First-principles data

## Zr₅FeSb₃ (P6₃/mcm), (101̄0) face
RPBE results
remark: relaxed again into space group P-62m
RPBE-calculated hydrogen adsorption energy ΔE_H*: -0.68 eV
ΔE_ads(OH) at the RPBE level: -1.62 eV
DFT-RPBE adsorption energy of atomic hydrogen minus that of OH: 0.94 eV

## Hf₅Si₃ (P6₃/mcm), (112̄2) face, slab: large
RPBE results
RPBE-calculated hydrogen adsorption energy ΔE_H*: -1.08 eV

## gold diantimonide (AuSb₂) (Pa3̄), (100) face
RPBE results
RPBE-calculated hydrogen adsorption energy ΔE_H*: 0.43 eV
RPBE-calculated oxygen adsorption energy ΔE_O*: 1.15 eV
RPBE adsorption energy difference E_ads(H) − E_ads(O): -0.72 eV

## TiVO3 (R-3), (01-12) surface, slab: large
RPBE results
RPBE-calculated hydrogen adsorption energy ΔE_H*: 0.22 eV
RPBE-calculated nitrogen adsorption energy ΔE_N*: 0.23 eV
RPBE adsorption energy difference E_ads(H) − E_ads(N): -0.01 eV

## Zn₂GeTe₄ (I4̄2m), (101) face
RPBE results
RPBE-calculated hydrogen adsorption energy ΔE_H*: 0.65 eV

## CuZn₂AlS₄ (I4̄2m), (101) face
RPBE results
RPBE-calculated hydrogen adsorption energy ΔE_H*: 1.12 eV

## Sr₇Bi₃O₂ (I4/mmm), (001) face
RPBE results
RPBE-calculated hydrogen adsorption energy ΔE_H*: -0.96 eV

## MgHf2N3 (Pnma), (010) surface
RPBE results
RPBE-calculated hydrogen adsorption energy ΔE_H*: -0.12 eV